First-principles data

We ran ωB97M-V/C-PCM//B3LYP-D4 on In-P bond breaking by HF(aq) in InP modeled as an In(OH)₂(H₂O)-PH₂ cluster (explicit solvation by 6 further H2O, 1 mol dm⁻³ etchant, mechanism in which the metal first coordinates the new ligand) (remark: this method missed its lab check; includes the metal's uptake of water; the metal may hold too few waters) and found that its ΔG of the reactant complex vs. separated reactants (25 °C) is -46.9 kJ mol⁻¹, its Gibbs free energy of the first transition state (H transfer) relative to the separated reactants at 25 °C is 33.6 kJ mol⁻¹, its ΔG_rel of the first intermediate vs. separated reactants, bond still intact, metal without any new group except water, 25 °C is -8.9 kJ mol⁻¹, its ΔG(TS2) relative to separated reactants at 25 °C, In–F forms and In–O breaks is 10.0 kJ mol⁻¹, its relative Gibbs energy ΔG of INT2 (bond uncleaved, incoming non-water group bound to the metal, 25 °C, separated reactants as zero) is -32.1 kJ mol⁻¹ and its G_rel of the product complex (25 °C, reference: infinitely separated reactants) is -37.5 kJ mol⁻¹.
When TS2 (Si(OSiH₃)F₂-OSiH₃ + H₃PO₄, Si–O cleavage, SiO₂ cluster model, aq.) (1 further explicit water, etchant at 1 mol/L, associative path; at this point: Si-O breaks and H transfer) is calculated with B3LYP-D4/C-PCM, the Si-O bond distance (bond to the leaving group) is 1.850 Å and the imaginary frequency magnitude is 714 1/cm.